HSE run on quartz-type germanium(IV) oxide, interstitial ruthenium (remark: a lower state may be missing; less sure for a partly filled d or f shell; a charge may not be stable; the host's gap may be too narrow; this method missed its lab check) finished: transition level above valence band (+2/+1) = 3.63 eV, transition level below conduction band (+2/+1) = 2.22 eV, transition level above valence band (+1/0) = 3.80 eV, transition level below conduction band (+1/0) = 2.06 eV
r2SCAN with HSE06 band edges run on ferroelectric LiNbO3 (space group R3c), Mo on Nb's site (remark: less sure for a partly filled d or f shell; a charge may not be stable; the host's gap is unsure) finished: transition level above valence band (+1/0) = 3.73 eV, transition level below conduction band (+1/0) = 1.30 eV, transition level above valence band (0/-1) = 3.90 eV, transition level below conduction band (0/-1) = 1.13 eV, transition level above valence band (-1/-2) = 4.05 eV, transition level below conduction band (-1/-2) = 0.98 eV
dielectric-dependent range-separated hybrid r2SCAN run on P-for-S substitution in a freestanding 1T-phase SnS2 monolayer (remark: the defect holds the carrier little better than the perfect sheet does; such values missed their lab check) finished: transition level above valence band (+2/+1) = 0.56 eV, transition level below conduction band (+2/+1) = 3.03 eV, transition level relative to the vacuum level (+2/+1) = -7.47 eV
G0W0 from r2SCAN + r2SCAN relaxation energies run on HfSiO4 (space group I41/amd), C on Si's site (remark: the host's gap may be too narrow; not converged with the cell's size; not checked against measurements) finished: transition level above valence band (0/-2) = 6.10 eV
HSE run on interstitial O in amorphous In-Ga-Zn-O with an In:Ga:Zn atomic ratio of 3:1:1, peroxo species when q = 0, r(O–In) = 2.26, 2.29, 2.31 Å and, for the partner atom, r(O′–In) = 2.27, 2.28 Å (remark: a learned potential made the glass; not checked against measurements, and a related check on crystals missed; one site in one model) finished: transition level above valence band (0/-2) = 1.82 eV
HSE06 on r2SCAN geometries run on an extra La atom in amorphous Al2O3, mean over cells' lowest sites (remark: not checked against measurements; a learned potential made the glass; charge or spin leaves the guest in some cells; a charge between them is left out, as it didn't stay on the guest) finished: transition level above valence band (+3/+1) = 4.05 eV
rev-vdW-DF2 run on free-standing hexagonal BN monolayer with one N atom replaced by I (remark: such values missed their lab check) finished: transition level above valence band (+2/+1) = -1.22 eV, transition level relative to the vacuum level (+2/+1) = -7.20 eV, transition level above valence band (+1/0) = -0.41 eV, transition level relative to the vacuum level (+1/0) = -6.38 eV, transition level above valence band (0/-1) = 4.30 eV, transition level relative to the vacuum level (0/-1) = -1.67 eV
HSE run on cubic scandium sesquioxide, chlorine replacing oxygen (remark: the host's gap may be too narrow; this method missed its lab check) finished: transition level above valence band (+1/0) = 5.07 eV, transition level below conduction band (+1/0) = 0.64 eV, transition level above valence band (0/-1) = 5.34 eV, transition level below conduction band (0/-1) = 0.38 eV
HSE run on alpha-aluminum(III) oxide (space group R-3c), oxygen vacancy, spin state with total moment 1 μB for defect charge +1 and 0 μB for defect charge 0 finished: transition level above valence band (+1/0) = 4.06 eV, transition level below conduction band (+1/0) = 4.05 eV
HSE run on H interstitial inside the layer of free-standing monolayer 2H-MoTe2 (remark: such values missed their lab check) finished: transition level above valence band (+1/0) = 0.83 eV, transition level below conduction band (+1/0) = 0.74 eV, transition level relative to the vacuum level (+1/0) = -4.38 eV, transition level above valence band (0/-1) = 1.42 eV, transition level below conduction band (0/-1) = 0.15 eV, transition level relative to the vacuum level (0/-1) = -3.80 eV
HSE run on interstitial Hf inside the layer in free-standing monolayer 1T-HfSe2 (remark: a shallow level, mostly set by the cell's size; depends on the cell's size; the same atoms are lower as another defect; such values missed their lab check) finished: transition level above valence band (+1/0) = 1.16 eV, transition level below conduction band (+1/0) = 0.20 eV, transition level relative to the vacuum level (+1/0) = -4.98 eV
r2SCAN with HSE06 band edges run on 4H-carborundum, interstitial boron (remark: a lower state may be missing; the host's gap may be too narrow) finished: transition level above valence band (+2/+1) = 1.56 eV, transition level below conduction band (+2/+1) = 1.58 eV, transition level above valence band (+1/-1) = 2.65 eV, transition level below conduction band (+1/-1) = 0.49 eV